1. Ga1 V3 [Fm-3m, no. 225], element: N: the filling of voids (a learned potential's choice of filling) moles of N atoms taken up per mole of host formula units 1